Formula & Symmetry & Case & Method & Closest titanium–phosphorus distance, charge state +1 [Å] & Displacement of Ti from the lattice site in charge state +1 [Å] & Closest titanium–phosphorus distance, charge state 0 [Å] & Displacement of Ti from the lattice site in charge state 0 [Å] & Closest titanium–phosphorus distance, charge state -1 [Å] & Displacement of Ti from the lattice site in charge state -1 [Å] \\
\hline
zinc-blende GaP & F$\bar{4}$3m & titanium substitutional on gallium (Ti$_\text{Ga}$) & DD-RSH-CAM & 2.37 & 0.10 & 2.40 & 0.09 & 2.42 & 0.03 \\